Formula & Symmetry & System & Theory & Remark & Result \\
\hline
GeZn$_{2}$O$_{3}$ & Cm, monoclinic & - & SevenNet-0 (machine-learned potential) & - & ΔE$_{f}$ -1.3 eV/atom \\
VFeCoGe & F$\bar{4}$3m, cubic & - & PET-OMat-S (machine-learned potential) & - & cell volume per atom 12 Å³/atom \\
Ge$_{2}$SbS$_{2}$I$_{3}$ & Cmcm, orthorhombic & at a pressure of 2 GPa & LDA & doubtful & reciprocal of the direction-averaged inverse hole effective mass 0.851 m0 \\
PdSe & P42/m & +3% biaxial strain in the (001) plane & PBE & doubtful & average DOS within approximately ±0.4 eV of the Fermi level 0.280 states/eV per atom \\